Computed values

## antipolar o-HfO2 (Pbca) with 3.12% Be cation substitution compensated by 1.56% vacancies on the O sublattice, clamped to the polar phase's (001) plane at +2% biaxial strain, in its own lowest orientation, one quasi-random Hf31BeO63 cell
HSE06 on r2SCAN+rVV10 geometries results
remark: not checked against measurements
energy referenced to the polar Pca21 film: 5.1 meV per formula unit

## OsAl [Pm-3m], Ag migration by the vacancy mechanism, on Al's site, paired with a vacancy of Al
optB86b-vdW on r2SCAN geometries results
remark: not checked against measurements; an upper bound; activation energies built on it missed their lab check
barrier to long-range 3D migration: 3.02 eV
E_saddle,max (solute hops) − E_min (solute–vacancy pair): 0.82 eV

## elementary step CH3OH* → CH2OH* + H* on Ru(0001) precovered with 1.9 cyclopentadienyl groups per nm², 1.59 nm² cell
rev-vdW-DF2 results
remark: this method missed its lab check on clean surfaces' barriers; the clean surface's cell may differ in width
change in apparent activation energy relative to the clean surface, both measured from the gas phase: 0.20 eV

## In at the coincidence interface of Mo(110) with β-Si3N4(0001), substituting for Mo 1.1 Å from the interface plane, one solute atom per 1.05 nm², matched at 15:2 surface cells, rotated by 19.5°, Si3N4 strained by 3.6% and 1.5%
DFT (r2SCAN) results
remark: not checked against measurements; an idealized interface, with no sites tried inside the Si3N4
solute binding energy relative to a substitutional site in bulk Mo, negative if bound: -0.28 eV

## cubic ZrC (zirconium carbide) [Fm-3m], Li impurity, rich limits set by the pure elements or spontaneous vacancies, ignoring other compounds
DFT (r2SCAN) results
remark: not checked against measurements
Q_int (equilibrium, Zr-rich, from the most stable site): 1.45 eV
Q_int (equilibrium, C-rich, from the most stable site): 1.45 eV

## the gas-phase ligand exchange Nb((CH3)3CN)(N(CH3)2)3 + SiH2I2 → Nb((CH3)3CN)(N(CH3)2)2I + SiH2IN(CH3)2
transition-state theory with Eckart tunneling on ωB97M-V//ωB97X-D3(BJ) results
remark: not checked against measurements; overstated, as the saddle lies below the reactants
log10 k_HPL at 100 °C (k in cm³/molecule/s): -12.1
log10 k_HPL at 200 °C (k in cm³/molecule/s): -13.1
log10 k_HPL at 300 °C (k in cm³/molecule/s): -13.8
log10 k_HPL at 400 °C (k in cm³/molecule/s): -14.3

## a-GaZnO (Ga:Zn = 1:2), Ga atom (with a share of the trapped electrons; neighbours O at 1.89, 1.91 and 1.99 Å; nearest metal Zn at 2.37 Å; 4.7 Å from the defect) at interstitial H (charge -1; as a hydroxyl; nearest metals Zn at 2.4 Å, Zn at 2.5 Å, Zn at 2.6 Å, Zn at 2.6 Å and Ga at 3.2 Å)
LAK on r2SCAN geometries results
remark: such values missed their lab check; a learned potential made the glass; metals trap two of the electrons, and in HSE06 such forms are almost never as stable as charge +1; includes a lasting rearrangement of the glass
NQCC C_Q for Ga-71: 24.7 MHz
quadrupole asymmetry parameter η: 0.67

## isolated W adatom on Ta(110) with 25% Ga in the top layer
r2SCAN+rVV10 results
remark: the added element's arrangement is assumed
minimum adatom–Ga distance at the TS of the lowest-barrier hop: 2.41 angstrom
height above the topmost atom of the clean surface at the saddle point of the lowest-barrier hop: 1.16 angstrom
atoms-in-molecules (AIM) charge at the saddle point of the minimum-barrier hop: -0.50 e
magnitude of the adatom's Hirshfeld spin moment at the transition state of the lowest-barrier hop: 0.00 Bohr magnetons

## thermal ALD of Co on Co(0001) from CoCp(CO)2, then H2O, doses: 10 Pa for 2 s then 100 Pa for 10 s, with 5 s purges
a mean-field microkinetic model on r2SCAN+rVV10//rev-vdW-DF2 (worse than guessing on published processes) results
remark: this model missed its lab check; the model has no sink for the precursor's carbon, so any that stays limits growth; self-limited growth
net Co growth per cycle at 400 °C: 3.7 atoms/nm²

## hexagonal gallium nitride, lithium-on-gallium substitution complexed with an iron-on-gallium substitution (LiGa–FeGa), charge -2, spin 5/2, about Cs symmetry, nucleus: Ga with 4 N at 1.88 to 1.98 Å, 3.15 Å from the atom with the most spin, mean of 2 alike
r2SCAN on HSE06 geometries results
remark: the isotropic part lacks core polarization; in a test radical the isotropic part was over 25% off the all-electron value
isotropic hyperfine parameter a(⁶⁹Ga): 6.95 MHz
⁶⁹Ga anisotropic hyperfine parameter b (A∥ = a + 2b): 0.88 MHz

## monoclinic hafnium oxide [P2_1/c], yttrium-on-hafnium substitution complexed with an indium-on-hafnium substitution (YHf–InHf), charge -1, spin 1/2, about C1 symmetry, nucleus: O with 2 Hf at 2.14 to 2.18 Å, 1 In at 2.19 Å and 1 Y at 2.32 Å, 2.47 Å from the atom with the most spin
r2SCAN on HSE06 geometries results
remark: this charge is never the stable one; in a test radical the isotropic part was over 25% off the all-electron value
isotropic part of the ¹⁷O hyperfine tensor: -18.8 MHz
electron–nuclear dipolar coupling constant T for ¹⁷O (A∥ = A_iso + 2T): -17.7 MHz

## AlH(CH3)2* → AlH(CH3)* + CH3* on the (111) face of Al3Sc, Al/Sc-terminated, with 8.6 Br nm⁻² preadsorbed, 1.16 nm² cell
harmonic transition-state theory on rev-vdW-DF2 results
remark: this method missed its lab check on clean surfaces' barriers; no saddle, and the path may rise further
decadic logarithm of the forward rate coefficient in s⁻¹ at 200 °C: -3.4
decadic logarithm of the forward rate coefficient in s⁻¹ at 300 °C: -0.2
decadic logarithm of the forward rate coefficient in s⁻¹ at 400 °C: 2.1
log₁₀ of the reaction probability per gas-surface collision at 300 °C, without blocking by the layer: -11.5

## wurtzite aluminum nitride, interstitial hydrogen atom complexed with a hafnium-on-aluminum substitution (H(i)–Hf(Al)), charge -1, spin 1/2, about C1 symmetry, nucleus: N with 4 Al at 1.86 to 1.91 Å, 3.62 Å from the atom with the most spin
r2SCAN on HSE06 geometries results
remark: in a test radical the isotropic part was over 25% off the all-electron value
¹⁴N Fermi contact hyperfine constant: 29.0 MHz
dipolar hyperfine coupling T of ¹⁴N (A∥ = A_iso + 2T): 1.89 MHz

## bare, unpassivated (111) Cu2O, surface O atom (bonded to H and 3 Cu; 0.3 Å below the adsorbate-free surface's top heavy atom) beside reacted hexafluoroacetylacetone (enol) (split into C5HF6O2 (on Cu) and H (on O)), coverage 0.81 per nm²
r2SCAN on r2SCAN+rVV10 geometries results
remark: another termination may be more stable; the surface is metastable, as it has a lower form; includes a rearrangement of the slab; other products may be lower
Bader charge on O in the ground state: -1.23 e
atoms-in-molecules (AIM) charge on O with the core vacancy present and its charge counted: -1.00 e

## MgZnO2 [Pmc21], Er on Zn's site, an ordered alloy
DFT (r2SCAN) results
Q_Bader(Er), q = +1: 2.09 e

## α-cristobalite SiO2(101) with single silanols (one OH per surface Si) at 4.9 per nm², reaction O-VOCl2* + H2O + H2O → O-VOCl(OH)* + HCl + H2O (co-reactant's ligand exchange; following O-H* + VOCl3 → O-VOCl2* + HCl; the grafted V is bonded to one O of the surface), 1.63 nm² cell
r2SCAN+rVV10 results
zero-point correction to E_a from the adsorbed state: -0.13 eV
zero-point vibrational energy (ZPVE) correction to the TS energy, relative to the separated reactants: 0.10 eV
zero-point correction to the co-adsorption energy of both molecules before reaction: 0.23 eV
ΔZPE of reaction (separated reactants → separated products): -0.05 eV